Computed values

InGaScAsS3 (Cm, monoclinic) by SCAN+rVV10 -> volume 25.8 Å³ per atom
Cs2Rb2OI2 (I4/mmm, tetragonal) by GGA-PBEsol -> volume 41.7 Å³ per atom
MgV2S2O4 (C2/m, monoclinic) by PET-OMAD-S (machine-learned potential) -> volume 15.3 Å³ per atom
TaPdGeSi (Pmn21, orthorhombic) by PET-MAD-S 1.6 (machine-learned potential) -> volume 16.2 Å³ per atom
Ti5NbAl2C4 (P3m1, trigonal) by SevenNet-l3i5 (machine-learned potential) -> volume 12.9 Å³ per atom
KLiCu2Br4 (I222, orthorhombic), +0.5% uniaxial strain along [010] by CHGNet 0.3.0 (machine-learned potential) -> volume 28.3 Å³ per atom
MgZn2AsClI2 (Pm, monoclinic) by r²SCAN -> volume 30.2 Å³ per atom
NdInOSe2 (P4/nmm, tetragonal) by PET-OMat-S (machine-learned potential) -> volume 22.8 Å³ per atom
rock-salt RaSe (Fm-3m) by GAM -> volume 42.3 Å³ per atom
Zn2Si2Sb3As (C2, monoclinic) by r²SCAN -> volume 25.9 Å³ per atom
K5AgO2Po (P4/mmm, tetragonal) by optB88-vdW -> volume 30.4 Å³ per atom
Ti2CN (Pmma) by rev-vdW-DF2 -> volume 9.8 Å³ per atom
W3MoS4Te4 (P3m1), -1% biaxial strain in the (0001) plane by rVV10 -> volume 22.0 Å³ per atom
Rb2NaIrCl6 (I4/m) by LDA -> volume 23.9 Å³ per atom
VMnCd (I4mm, tetragonal) by GGA-PBEsol -> volume 14.2 Å³ per atom
TlIrS2 (R-3m, rhombohedral) by PET-OMAD-S (machine-learned potential) -> volume 19.9 Å³ per atom
SrPdO3 (P63mc, hexagonal) by GGA-PBEsol -> volume 13.7 Å³ per atom
Sr2NiCuSb2 (P-6m2, hexagonal) by r²SCAN -> volume 25.7 Å³ per atom
chalcopyrite zinc tin nitride, at 7.5 GPa by r²SCAN+D3(BJ)-ATM -> volume 12.8 Å³ per atom
Zn5Se2Te3 (I-4m2, tetragonal) by GGA-PBEsol -> volume 25.6 Å³ per atom
NbRuCu (P63/mmc, hexagonal) by HSE -> volume 14.1 Å³ per atom
NbNi2 (Immm, orthorhombic) by r²SCAN+rVV10 -> volume 12.7 Å³ per atom
CaYAgGa (F-43m, cubic) by GGA-PBEsol -> volume 23.0 Å³ per atom
LaCuTe2 (Pmma, orthorhombic) by r²SCAN -> volume 33.4 Å³ per atom